HSE06 (partly with r²SCAN force constants) + T-matrix and Boltzmann transport run on 4H-SiC, Zr-on-Si substitution (ZrSi), 4H, Si(k) site, neutral charge state, defect concentration 1×10²⁰ cm⁻³, directionally averaged (remark: the same calculation in r2SCAN missed its lab check; from a small supercell, whose images affect the defect strongly) finished: lattice thermal conductivity κL at room temperature for a boundary mean free path of 20 nm = 26.2 W/(m·K), lattice thermal conductivity κL at room temperature for a boundary mean free path of 100 nm = 55.2 W/(m·K), lattice thermal conductivity κL at room temperature for a boundary mean free path of 1000 nm = 88.3 W/(m·K)